| compound | space group | functional | result | experiment |
|---|---|---|---|---|
| γ′-AlNi3 | - | DFT (PBE) | volumetric mass density 7.435 g/cm3; nearest-neighbor distance averaged over all atoms 2.522 Å; unit-cell parameter a 3.566 Å; mean interatomic distance between nickel and its 12 nearest neighbouring atoms 2.522 Å; mean interatomic distance between aluminum and its 12 nearest neighbouring atoms 2.522 Å | density = 7.4 g/cm³ (L12), a = 3.567 Å (L12, polycrystal, X-ray diffraction) |
| Sn2Si3Ge5 | P3m1 | DFT (PBE) | volumetric mass density 4.543 g/cm3; nearest-neighbor distance averaged over all atoms 2.494 Å; unit-cell parameter a 4.122 Å; unit-cell edge length c 17.01 Å; mean interatomic distance between germanium and its 4 nearest neighbouring atoms 2.536 Å | - |
| Mn2FeCoNi12 | I4/mmm | DFT (PBEsol) | volumetric mass density 9.021 g/cm3; nearest-neighbor distance averaged over all atoms 2.452 Å; unit-cell parameter a 4.941 Å; unit-cell edge length c 14.01 Å; mean interatomic distance between cobalt and its 12 nearest neighbouring atoms 2.453 Å; mean interatomic distance between iron and its 12 nearest neighbouring atoms 2.460 Å | - |
| Al5AsP2Sb2 | P1, no. 1 | DFT (PBE) | volumetric mass density 3.458 g/cm3; nearest-neighbor distance averaged over all atoms 2.463 Å; unit-cell parameter a 5.834 Å; cell length b 7.118 Å; unit-cell edge length c 7.154 Å; mean interatomic distance between arsenic and its 4 nearest neighbouring atoms 2.496 Å | - |